Computed values

When Ti3NiN in Cmcm is calculated with PET-OMat-S (machine-learned potential), the E_form is -0.99 eV atom⁻¹.
We ran r2SCAN on barium zirconium sulfide (Ba6ZrS8) in Fm-3m and found that its E_form is -2.33 eV atom⁻¹.
When Cu3InC in Pm-3m is calculated with vdW-DF3-opt2, the volume is 12.9 Å³ per atom.
We ran r²SCAN+rVV10 on Ca4PbTe5 in I4/mmm and found that its volume is 32.5 Å³ per atom.